{"compound": "tetragonal HfO4Zr", "space_group": "I41/a", "method": "RPBE", "energy relative to the P21 structure [meV/atom]": 46.04}